Simulation summary

When IrOsSbTeS2 (No. 4) (spin-restricted) is calculated with r²SCAN+rVV10, the cohesive energy (E_coh) is 5.01 eV per atom.
We ran r²SCAN+rVV10 on Sr3P2H4 (No. 12) and found that its cohesive energy (E_coh) is 3.26 eV per atom.
We ran r²SCAN on Si39BC39As (Cm) and found that its cohesive energy (E_coh) is 6.36 eV per atom.
We ran r²SCAN on TiTa2B6 (titanium tantalum boride) (No. 191) and found that its cohesive energy (E_coh) is 7.26 eV per atom and its DOS at E_F is 0.237 per eV per atom.
When LiTi2CO2 (No. 194) is calculated with r²SCAN, the cohesive energy (E_coh) is 6.17 eV per atom and the DOS at E_F is 0.375 per eV per atom.
We ran r²SCAN on OsSbP (No. 31) and found that its cohesive energy (E_coh) is 4.92 eV per atom.
We ran r²SCAN on ordered Ni4Ga0.5Al0.5 (No. 166) and found that its cohesive energy (E_coh) is 4.62 eV per atom and its DOS at E_F is 0.835 per eV per atom.
We ran r²SCAN on MgNbO3 (P-1) (no spin) and found that its cohesive energy (E_coh) is 6.19 eV per atom.
When Sc2MoC2Cl (No. 194) is calculated with r²SCAN, the cohesive energy (E_coh) is 5.94 eV per atom and the DOS at E_F is 0.694 per eV per atom.